DFT results

* IGZO [P2/m, monoclinic], Sc replacing Ga, Ga and Zn ordered in rows, charge 0, atom: O with 1 Ga at 1.87 Å, 2 Zn at 1.97 to 2.33 Å and 1 Sc at 2.01 Å, 2.0 Å from the defect: r2SCAN ΔSCF (remark: such values missed their lab check) core-level O 1s binding-energy shift (relative to the same site in the perfect crystal) -0.26 eV, core-level O 1s binding-energy shift (relative to the mean over O's sites in the perfect crystal) 0.00 eV, initial-state part of the O 1s shift (relative to the same site in the perfect crystal) -0.26 eV, final-state (screening) part of the O 1s shift (relative to the same site in the perfect crystal) 0.00 eV
* a-SiO$_{2}$ (4.1 Si-CH$_{3}$/nm²), O atom (in C3H6O2; bonded to C, and to Si of the surface) of reacted EtCOOH (turned into C4H9O2 (with CH3 from the slab, on Si)), adsorbed at a surface density of 0.69 × 10¹⁴ per cm²: r2SCAN ΔSCF on r2SCAN+rVV10 geometries (remark: not checked against measurements; one small patch, and a learned potential made the glass; other products may be lower) core-level O 1s binding-energy shift (relative to O bonded to C in gaseous EtCOOH) -1.04 eV, initial-state part of the O 1s shift (relative to O bonded to C in gaseous EtCOOH) 0.13 eV, final-state (screening) part of the O 1s shift (relative to O bonded to C in gaseous EtCOOH) -1.17 eV